Simulation summary

low-density amorphous InGaZnO4 (4.75 g/cm³), In atom (with a share of the trapped electrons; neighbours O at 2.13, 2.15, 2.25 and 2.33 Å; nearest metal In at 2.96 Å; 1.65 Å from the defect) at an O vacancy (charge 0; the missing O was bonded to 3 In; nearest metals In at 1.7 Å, In at 1.9 Å, In at 2.0 Å, Zn at 3.1 Å and Zn at 3.4 Å)
functional: r2SCAN meta-GGA
remark: such values missed their lab check, which had only other elements; a learned potential made the glass
quadrupole coupling C_Q of ¹¹⁵In: -199 MHz
field-gradient asymmetry η: 0.89

α-quartz SiO2 (P3_221, no. 154), P(Si)-As(Si) pair, charge +1, spin 1/2, about C1 symmetry, nucleus: As with 4 O at 1.72 to 2.01 Å, part of the defect and with the most spin
functional: PBEsol on HSE06 geometries
remark: this charge is never the stable one
quadrupole coupling eQVzz/h of ⁷⁵As: -86.9 MHz
net spin on the atom (in its Voronoi cell): 0.362 electrons

cyclo[CH2CH2CH2CHCH]* → cyclo[CH2CH2CHCHCH]* + H* on Ru(10-15)
functional: rev-vdW-DF2
remark: this method missed its lab check
activation barrier from the adsorbed reactant: 0.18 eV
energy of the transition state relative to the gas-phase reactant: -1.80 eV

unsupported (011) nanosheet comprising 8 cationic layers of orthorhombic Pca21-HfO2, top and bottom surfaces each with 3 NH replacing oxygen per 37 Å² cell, polar direction c
functional: r2SCAN+rVV10
remark: not checked against measurements
spacing between cation layers 1 and 2 (counted from the polarization's positive face): 1.500 Å
spacing between cation layers 2 and 3 (counted from the polarization's positive face): 1.860 Å
spacing between cation layers 3 and 4 (counted from the polarization's positive face): 1.903 Å
spacing between cation layers 4 and 5 (counted from the polarization's positive face): 1.707 Å
spacing between cation layers 5 and 6 (counted from the polarization's positive face): 1.772 Å
spacing between cation layers 6 and 7 (counted from the polarization's positive face): 1.863 Å